DFT results

interstitial O near the interface of SiO2 on the polar faces of 4H-SiC (model 3) (5.6 Å into the 4H-SiC from interface 1, the Si face, (0001), of 4H-SiC against SiO2, bonded to 1 C + 2 Si at charge +2, bonded to 4 Si at charge -2) was studied in HSE (remark: one site in one model; a charge may be bound only by the small cell; its depth differs with its charge; this method missed its lab check), where its effective electron correlation energy, U_eff, of the defect in charge state 0 equals 3.31 eV and its effective electron correlation energy, U_eff, of the defect in charge state -1 equals -1.83 eV.